First-principles data

- La3O7Pa [#63]: r2SCAN+rVV10, without spin-orbit coupling, averaged at 300 K, over all directions average effective mass of holes 3.72 m_0
- PbGaF7 [C2/m]: r2SCAN+rVV10, averaged at 300 K average effective mass of holes 7.67 m_0
- AsIrS [#29]: r2SCAN, without spin-orbit coupling, averaged at 300 K, over all directions average effective mass of holes 0.79 m_0
- GaI3V [#161]: r2SCAN+rVV10, without spin-orbit coupling, averaged at 300 K, over all directions average effective mass of holes 6.67 m_0
- As2S3 [Pmn21]: r2SCAN+rVV10, without spin-orbit coupling, averaged at 300 K, over all directions average effective mass of holes 1.45 m_0
- BrCl2In [#15]: r2SCAN+rVV10, averaged at 300 K average effective mass of holes 4.71 m_0
- Ba2F6Hf2K2MgO5 [#129]: r2SCAN+rVV10, without spin-orbit coupling, averaged at 300 K, over all directions average effective mass of holes 1.72 m_0
- 4H-SiC [P63mc]: r2SCAN+rVV10, averaged at 300 K average effective mass of holes 1.27 m_0; vs observed: hole mass = 1 m_e (4H, 300 K)
- B3O9SbZn2 [#165]: r2SCAN+rVV10, averaged at 300 K average effective mass of holes 2.24 m_0
- AuCs3I2 [#164]: r2SCAN, without spin-orbit coupling, averaged at 300 K, over all directions average effective mass of holes 3.21 m_0
- Mg2C3 (dimagnesium tricarbide) [#12]: r2SCAN, averaged at 300 K, over all directions average effective mass of holes 1.24 m_0
- LiGaSe2 [Pna21]: r2SCAN+rVV10, without spin-orbit coupling, averaged at 300 K, over all directions average effective mass of holes 0.88 m_0
- AlLiMgS4Zn [#82]: r2SCAN, averaged at 300 K, over all directions average effective mass of holes 1.38 m_0
- AlNaSe4Si [#82]: r2SCAN, averaged at 300 K, over all directions average effective mass of holes 1.73 m_0
- Ag8Cs2Na2O20Rb3V5 [#121]: r2SCAN+rVV10, without spin-orbit coupling, averaged at 300 K, over all directions average effective mass of holes 3.87 m_0
- LiO6SbSnZn [#146]: r2SCAN+rVV10, averaged at 300 K average effective mass of holes 3.55 m_0
- Ba2S2SiTe2 [#11]: r2SCAN+rVV10, without spin-orbit coupling, averaged at 300 K, over all directions average effective mass of holes 0.71 m_0
- GeO6Si2 [#62]: r2SCAN+rVV10, averaged at 300 K average effective mass of holes 2.35 m_0
- AgCs2NbS4 [#70]: r2SCAN+rVV10, without spin-orbit coupling, averaged at 300 K, over all directions average effective mass of holes 2.14 m_0
- NaBiTi2O6 [I4mm]: r2SCAN, averaged at 300 K, over all directions average effective mass of holes 1.58 m_0
- AgLiLu2O4 [#164]: r2SCAN+rVV10, without spin-orbit coupling, averaged at 300 K, over all directions average effective mass of holes 2.47 m_0
- Li2TeO4 (lithium tellurate) [#14]: r2SCAN+rVV10, averaged at 300 K average effective mass of holes 2.12 m_0
- Ag2BeS2Se2Si [#7]: r2SCAN+rVV10, without spin-orbit coupling, averaged at 300 K, over all directions average effective mass of holes 0.79 m_0
- As6Ge5O25 [#163]: r2SCAN+rVV10, averaged at 300 K average effective mass of holes 7.68 m_0
- Ag3O7Si2Y [#176]: r2SCAN, averaged at 300 K, over all directions average effective mass of holes 12.35 m_0
- IrNbO32Sr16Ti6 [#2]: r2SCAN, averaged at 300 K average effective mass of holes 9.92 m_0
- Mg2ZnO3 [I4/mmm]: r2SCAN, averaged at 300 K, over all directions average effective mass of holes 0.88 m_0
- Mg3SeTe2 [#9]: r2SCAN+rVV10, without spin-orbit coupling, averaged at 300 K, over all directions average effective mass of holes 1.27 m_0
- RbKNa2Bi2Si2O7(CO3)2 [P1]: r2SCAN+rVV10, without spin-orbit coupling, averaged at 300 K, over all directions average effective mass of holes 8.68 m_0
- InAsO4 (indium(III) arsenate) [#12]: r2SCAN+rVV10, averaged at 300 K average effective mass of holes 4.15 m_0
- NaBiTiO4 [P21/c]: r2SCAN, without spin-orbit coupling, averaged at 300 K, over all directions average effective mass of holes 2.43 m_0
- AuKO4Y2 [#164]: r2SCAN, without spin-orbit coupling, averaged at 300 K, over all directions average effective mass of holes 1.14 m_0